PBEsol run on Fe3AgAl2B3 (space group Cmcm) finished: volumetric mass density = 6.63 g cm⁻³, energy above the lowest-energy combination of other phases = 12 meV per atom, electronic density of states at the Fermi level N(E_F) = 0.47 per eV per atom
r2SCAN run on orthorhombic SrHf2O5 (space group Immm, no. 71) finished: volumetric mass density = 8.34 g cm⁻³, energy above the lowest-energy combination of other phases = 182 meV per atom, E_coh = 7.12 eV/atom
r2SCAN run on tetragonal LaNi2P4 (space group I4/mmm, no. 139) finished: volumetric mass density = 5.42 g cm⁻³, energy above the lowest-energy combination of other phases = 45 meV per atom, E_coh = 4.65 eV/atom, electronic density of states at the Fermi level N(E_F) = 0.24 per eV per atom
r²SCAN+rVV10 run on tetragonal Th6Ir2O8H9 (space group P4/m, no. 83) finished: volumetric mass density = 10.97 g cm⁻³, energy above the lowest-energy combination of other phases = 10 meV per atom, E_coh = 6.18 eV/atom, electronic density of states at the Fermi level N(E_F) = 0.10 per eV per atom
r2SCAN run on hexagonal VWC2 (space group P63/mmc, no. 194) finished: volumetric mass density = 11.11 g cm⁻³, energy above the lowest-energy combination of other phases = 152 meV per atom, E_coh = 7.21 eV/atom, electronic density of states at the Fermi level N(E_F) = 0.33 per eV per atom
r2SCAN run on tetragonal Ba2ZnZrS5 (space group I4/mmm, no. 139) finished: volumetric mass density = 3.81 g cm⁻³, energy above the lowest-energy combination of other phases = 187 meV per atom, E_coh = 4.66 eV/atom
r²SCAN+rVV10 run on triclinic LaNbF7 (space group P1, no. 1) finished: volumetric mass density = 5.10 g cm⁻³, energy above the lowest-energy combination of other phases = 26 meV per atom, E_coh = 5.73 eV/atom
r2SCAN run on full-Heusler Fe2TiSb finished: volumetric mass density = 8.38 g cm⁻³, energy above the lowest-energy combination of other phases = 137 meV per atom, E_coh = 4.29 eV/atom, electronic density of states at the Fermi level N(E_F) = 0.29 per eV per atom
r²SCAN+U+rVV10 run on monoclinic NiCo2SnO6 (space group Pc, no. 7) finished: volumetric mass density = 6.63 g cm⁻³, energy above the lowest-energy combination of other phases = 103 meV per atom
r²SCAN+rVV10 run on Pb3Zn2S4 (space group R-3m) finished: volumetric mass density = 6.86 g cm⁻³, energy above the lowest-energy combination of other phases = 255 meV per atom, E_coh = 3.25 eV/atom, electronic density of states at the Fermi level N(E_F) = 0.13 per eV per atom
r2SCAN run on orthorhombic FeSnN2 (space group Pna21, no. 33) finished: volumetric mass density = 6.20 g cm⁻³, energy above the lowest-energy combination of other phases = 223 meV per atom, E_coh = 4.23 eV/atom, electronic density of states at the Fermi level N(E_F) = 0.28 per eV per atom
r²SCAN+U run on Ni2ZrO4 (space group P1) finished: volumetric mass density = 6.01 g cm⁻³, energy above the lowest-energy combination of other phases = 52 meV per atom
r2SCAN run on AgAlTi2O6 (space group C2/m) finished: volumetric mass density = 4.89 g cm⁻³, energy above the lowest-energy combination of other phases = 91 meV per atom, E_coh = 6.06 eV/atom
r2SCAN run on orthorhombic Zn3N2 (zinc nitride) (space group Pmma, no. 51), spin-unpolarized finished: volumetric mass density = 6.40 g cm⁻³, E_coh = 2.78 eV/atom, electronic density of states at the Fermi level N(E_F) = 0.006 per eV per atom; vs measured: Zn3N2 (cubic D5_3 type, Ia-3): density 6.22 g/cm³
r2SCAN run on hexagonal Y2Co12P7 (space group P-6, no. 174) finished: volumetric mass density = 7.34 g cm⁻³, energy above the lowest-energy combination of other phases = -1 meV per atom, E_coh = 4.95 eV/atom, electronic density of states at the Fermi level N(E_F) = 0.33 per eV per atom
r2SCAN run on GdAlO2 (space group Pmn21) finished: volumetric mass density = 7.08 g cm⁻³, energy above the lowest-energy combination of other phases = 93 meV per atom, E_coh = 6.33 eV/atom, electronic density of states at the Fermi level N(E_F) = 0.04 per eV per atom
r2SCAN run on cubic TaMn3C (space group Pm-3m, no. 221) finished: volumetric mass density = 10.41 g cm⁻³, energy above the lowest-energy combination of other phases = 295 meV per atom, E_coh = 5.03 eV/atom, electronic density of states at the Fermi level N(E_F) = 0.52 per eV per atom
r²SCAN+rVV10 run on rhombohedral Ag6Au2Te3S (space group R32, no. 155) finished: volumetric mass density = 9.07 g cm⁻³, energy above the lowest-energy combination of other phases = 10 meV per atom, E_coh = 3.18 eV/atom
r2SCAN run on Ti3B (space group Pnma) finished: volumetric mass density = 4.53 g cm⁻³, energy above the lowest-energy combination of other phases = 86 meV per atom, E_coh = 5.42 eV/atom, electronic density of states at the Fermi level N(E_F) = 0.25 per eV per atom
r2SCAN run on triclinic Cu2Hf2O5 (space group P-1, no. 2) finished: volumetric mass density = 7.80 g cm⁻³, energy above the lowest-energy combination of other phases = 56 meV per atom, E_coh = 6.51 eV/atom
r²SCAN+U run on orthorhombic Ge4Mo2O9 (space group Pbam, no. 55) finished: volumetric mass density = 5.03 g cm⁻³
r2SCAN run on monoclinic TaNbSi2N6 (space group P21/c, no. 14) finished: volumetric mass density = 6.19 g cm⁻³, energy above the lowest-energy combination of other phases = 101 meV per atom, E_coh = 6.37 eV/atom
r2SCAN run on monoclinic MgRu2Te5 (space group P21/c, no. 14), spin-unpolarized finished: volumetric mass density = 7.25 g cm⁻³, E_coh = 3.68 eV/atom
r2SCAN run on orthorhombic FeGe2 (iron digermanide) (space group Cmce, no. 64) finished: volumetric mass density = 7.27 g cm⁻³, energy above the lowest-energy combination of other phases = 199 meV per atom, E_coh = 3.98 eV/atom, electronic density of states at the Fermi level N(E_F) = 0.45 per eV per atom; vs measured: FeGe2 (tetragonal, I4/mcm): density 7.7 g/cm³
r2SCAN run on tetragonal Y2Mn2O3Se2 (space group I4/mmm, no. 139) finished: volumetric mass density = 5.50 g cm⁻³, energy above the lowest-energy combination of other phases = 82 meV per atom, E_coh = 5.63 eV/atom
r2SCAN run on Ca2Mn2C3 (space group C2/m) finished: volumetric mass density = 4.07 g cm⁻³, energy above the lowest-energy combination of other phases = 109 meV per atom, E_coh = 4.87 eV/atom, electronic density of states at the Fermi level N(E_F) = 0.34 per eV per atom
r²SCAN+rVV10 run on orthorhombic CoTi2Te5 (space group Cmcm, no. 63) finished: volumetric mass density = 6.06 g cm⁻³, energy above the lowest-energy combination of other phases = 64 meV per atom, E_coh = 4.01 eV/atom, electronic density of states at the Fermi level N(E_F) = 0.27 per eV per atom
r²SCAN+U run on orthorhombic NiHf2O6 (space group P21212, no. 18) finished: volumetric mass density = 8.45 g cm⁻³, energy above the lowest-energy combination of other phases = 142 meV per atom
r2SCAN run on orthorhombic Hf3IrC2 (space group Cmcm, no. 63) finished: volumetric mass density = 14.50 g cm⁻³, E_coh = 7.82 eV/atom, electronic density of states at the Fermi level N(E_F) = 0.322 per eV per atom
r2SCAN run on SrCuIn5 (space group I4mm) finished: volumetric mass density = 6.74 g cm⁻³, energy above the lowest-energy combination of other phases = 13 meV per atom
r2SCAN run on trigonal BaGe2O4 (space group P3, no. 143) finished: volumetric mass density = 4.83 g cm⁻³, energy above the lowest-energy combination of other phases = 120 meV per atom, E_coh = 5.09 eV/atom
r2SCAN run on tetragonal ordered BeTe0.75Se0.25 (space group P-4m2, no. 115) finished: volumetric mass density = 4.87 g cm⁻³, energy above the lowest-energy combination of other phases = 28 meV per atom, E_coh = 3.62 eV/atom